Simulation summary

1. RbNpH₂Br₈ (space group P1̄): r2SCAN+rVV10 electron effective mass 17.00 m₀